First-principles data

Within transition-state theory on r2SCAN+rVV10 (no better than guessing on published processes), the initial uptake of MoCl5 after the inhibitor aniline (100 Pa; a full layer wherever it stays) on bare Mo(110) versus bare amorphous HfO2 (10 Pa precursor partial pressure) (remark: this method missed its lab check on sticking probabilities; first steps on ideal surfaces, not a film's selectivity; one patch of a glass that a learned potential made; this approach missed its lab check on selectivity; uptake on bare HfO2 may be too high) is found to have a log10 of the uptake rate on Mo(110) over that on bare HfO2 (250 °C) of 0.0.
Within transition-state theory on r2SCAN-D4//PBE0-D3(BJ), the gas-phase reaction ReO3Et → ReO3H + C2H4 (remark: not checked against measurements) is found to have a log10 of the HPL rate constant k∞ in s⁻¹ at 200 °C of -14.5, a log10 of the HPL rate constant k∞ in s⁻¹ at 300 °C of -9.8 and a log10 of the HPL rate constant k∞ in s⁻¹ at 400 °C of -6.4.
A random atom in a-In–Ga–Zn–O with cation ratio In:Ga:Zn = 3:1:1 (in the absence of defects) was studied in HSE06 ΔSCF on r2SCAN geometries (remark: not checked against measurements; a learned potential made the glass), where its ΔE$_B$(O 1s) relative to the O average in the defect-free film (mean of the 5 sites coordinated to 3 In) equals -0.43 eV, its ΔE$_B$(O 1s) averaged over the 7 sites with a first coordination shell of 3 In and 1 Ga, measured from the mean O value in the film without defects equals 0.30 eV, its ΔE$_B$(O 1s) relative to the O average in the defect-free film (mean of the 4 sites coordinated to 4 In) equals -0.04 eV, its mean Zn 2p core-level binding-energy shift over 8 sites (relative to the Zn mean in the defect-free film) equals -0.10 eV, its Zn 2p BE shift vs. the defect-free film's Zn mean (lowest of 8 sites) equals -0.33 eV and its ΔBE(Zn 2p) relative to the Zn mean in the defect-free film (max of 8 sites) equals 0.11 eV.
A Zn atom (bonded to 4 O; 3.71 Å from the defect) at interstitial H (charge -1; as a hydroxyl; nearest metals Ga at 2.4 Å, Zn at 2.4 Å, Zn at 2.6 Å, Zn at 2.7 Å and Zn at 2.9 Å) in a-In–Ga–Zn–O with cation ratio In:Ga:Zn = 2:1:2 was studied in LAK on r2SCAN geometries (remark: such values missed their lab check; a learned potential made the glass; metals trap two of the electrons, and in HSE06 such forms are almost never as stable as charge +1; includes a lasting rearrangement of the glass), where its ⁶⁷Zn C_Q equals -9.7 MHz.
Within RPBE//rev-vdW-DF2, the reaction CH3CC(O)CCHCHC* → CH2CC(O)CCHCHC* + H* on Ir(111) (remark: not checked against measurements) is found to have an energy of reaction with all species adsorbed separately of -0.29 eV.
an adlayer of HCOO on Pt(111) (1.29 nm² cell) was studied in optB88-vdW//rev-vdW-DF2, where its E$_f$/adsorbate (mean) at 7.8 per nm², gas references H$_2$O, CH$_4$ and H$_2$ equals 1.67 eV, its E$_f$/adsorbate (mean) at 8.6 per nm², gas references H$_2$O, CH$_4$ and H$_2$ equals 1.85 eV and its E$_f$/adsorbate (mean) at 9.3 per nm², gas references H$_2$O, CH$_4$ and H$_2$ equals 2.06 eV.
Within DFT (PBEsol), aluminium (space group Fm$\bar{3}$m, No. 225) (uniaxial deformation normal to the (111) planes, Poisson effect suppressed) (remark: not checked against measurements; in r2SCAN an instability sets in before the peak) is found to have a uniaxial-strain ideal strength σ$_{ideal}$ at the first Cauchy stress maximum of 11.9 GPa and an engineering strain at the peak of the tensile stress–strain curve of 27 %.
ZrO$_2$ in space group Pca2₁ (No. 29) (coherently strained (001) film, +2% biaxial, single ferroelectric domain, 1-axis long, 3-axis parallel to the fluorite-referenced polarization) was studied in DFT (r2SCAN) (remark: not checked against measurements), where its e$_{33}$ equals -2.16 C m⁻², its e$_{31}$ equals -3.41 C m⁻², its e$_{32}$ equals -2.26 C m⁻², its e$_{15}$ equals -0.63 C m⁻² and its e$_{24}$ equals 0.55 C m⁻².
an unsupported (001) nanosheet comprising 2 cationic layers of orthorhombic Pca21-Hf$_{0.5}$Zr$_{0.5}$O$_2$ (bulk polarization along c, layer-by-layer Hf/Zr ordering, no adsorbates, face labels follow the as-cut polarization) was studied in r2SCAN+rVV10 (remark: not checked against measurements; the film left that phase as it relaxed, and what it became depends on the search; the k-mesh can miss a band edge), where its ionisation energy of the positively polarised face equals 7.51 eV, its ionisation energy I of the surface with negative bound charge equals 7.51 eV, its electron affinity E$_{vac}$ − E$_C$ on the side with positive bound polarization charge equals 2.92 eV, its electron affinity (EA) on the face with negative polarisation charge equals 2.92 eV and its calculated energy band gap (counting any surface states) equals 4.6 eV.
gaseous FeBr(CO)2 (name: bromodicarbonyliron) was studied in PBE0-D3(BJ)//ωB97X-D3(BJ) (remark: a ground state's spin is unsure), where its electronic energy of the doublet relative to the quartet equals 0.38 eV.
Within harmonic transition-state theory on rev-vdW-DF2, the formation of CH$_3$C(O)CHC(CH$_2$)O* + OH* from acac* + O* on the Rh(111) facet (acac: acetylacetonate) (remark: this method missed its lab check on barriers) is found to have a lg(k$_f$/s⁻¹) at 200 °C, site-normalised, unit coverages of 3.2, a lg(k$_f$/s⁻¹) at 300 °C, site-normalised, unit coverages of 5.0, a lg(k$_f$/s⁻¹) at 400 °C, site-normalised, unit coverages of 6.3 and a log10 of the reverse reaction rate per site in s⁻¹ at unit coverages and 300 °C of 4.2.
Within hybrid DFT (HSE06), substitutional F on the O site in amorphous In-Ga-O (In:Ga = 3:1) (O site with Ga–O = 1.85 Å and In–O = 2.17, 2.31, 2.32 Å before defect formation, E$_F$ = E$_{CBM}$, chemical potentials from ½F$_2$ and ½O$_2$) (remark: a learned potential made the glass; not checked against measurements; one site in one model; includes a lasting rearrangement of the glass) is found to have an E^f (q = -1) of 2.49 eV.